Computed values

formula	system	functional	remark	result
fluorinated monoclinic HfO2(-111), with 18.3 F per nm²	top Hf atom (originally bonded to 6 F; already out on the surface, 6.3 Å from its lattice site) carrying 1 N2H4, in a rebuilt form of the surface, 1.31 nm² cell	r²SCAN+rVV10	the surface has many rebuilt forms, and lower ones may exist; the surface is metastable, as it has a lower form	Bader charge of the Hf atom 2.83 e; total Bader charge of the ligands 0.17 e; outward shift of the Hf atom -0.57 angstrom; shortest hafnium–surface bond length 2.12 angstrom; Nb(Hf–surface), remaining 4
orthorhombic (Pca2_1) Hf0.5Zr0.5O2(001) ferroelectric capacitor with Ti-terminated TiN(111) electrodes at zero bias	8 cation planes thick, ordered alloy, rock-salt TiN strained to fit the film, single domain, polarization counted from cubic fluorite, with Ga in place of all the outermost cations and 1/2 O removed for each outermost cation at its top interface, at the top electrode	spin-polarized r²SCAN+rVV10 on geometries relaxed without spin	the same calculation in r2SCAN+rVV10 missed its lab check; an interface reacted; includes any change in the interface's bonding	ΔφBn on switching P from pointing toward the electrode to pointing away from it 0.54 eV